formula, system, functional, remark, ω_harm [1/cm]
low-cristobalite SiO₂(101) (single-silanol coverage: 4.9 nm⁻²), "loss peak (mostly the O-H stretch of OH bonded to Si) in the infrared difference spectrum (after less before, reacting groups only, field normal to the surface, 20 cm-1 line width) of the step O-SiMe3* + MgCp2 → O-Mg(C5H5)* + Si(C5H5)Me3 (earlier: SiMe3(NMe2) binds at O-H and loses NMe2 as HNMe2), 1.6 nm² per periodic cell", r²SCAN+rVV10, such values missed their lab check in r2SCAN+rVV10; the product may have lower forms, 3783